DFT results

Task: estimate the DFT (PBE) result for β-pyrochlore Os$_{2}$RbO$_{6}$ (+1.5% [001] uniaxial strain).
Answer: electronic density of states near the Fermi level (within about 0.4 eV) 0.608 states/eV per atom

Q: What does DFT (r2SCAN) give for HfWN2 (P-6)?
A: The electronic density of states near the Fermi level (within about 0.4 eV) is 0.150 states/eV per atom.

Task: estimate the DFT (r2SCAN) result for CuBa$_{2}$La$_{2}$O$_{6}$ (I4/mmm) (remark: doubtful).
Answer: electronic density of states near the Fermi level (within about 0.4 eV) 0.091 states/eV per atom

Task: estimate the PBE+D3(BJ) result for In7CCl12 (R-3).
Answer: electronic density of states near the Fermi level (within about 0.4 eV) 0.181 states/eV per atom

Task: estimate the DFT (PBE) result for Ga$_{4}$Cr (Im$\bar{3}$m).
Answer: electronic density of states near the Fermi level (within about 0.4 eV) 0.138 states/eV per atom

Q: What does DFT (PBE) give for Zn$_{6}$B$_{2}$C$_{3}$O$_{3}$ (Pmm2) (at p = 9 GPa)?
A: The electronic density of states near the Fermi level (within about 0.4 eV) is 0.194 states/eV per atom.

Q: What does DFT (PBE) give for ordered Hf$_{0.5}$Zr$_{1.5}$MoN$_{3}$ (P$\bar{3}$m1) (biaxially strained by +1% in the (11$\bar{2}$0) plane, cell otherwise fixed)?
A: The electronic density of states near the Fermi level (within about 0.4 eV) is 0.421 states/eV per atom.

Task: estimate the revTPSS result for Sn$_{7}$Ir$_{5}$ (I4mm) (+1.5% [001] uniaxial strain) (remark: doubtful).
Answer: electronic density of states near the Fermi level (within about 0.4 eV) 0.360 states/eV per atom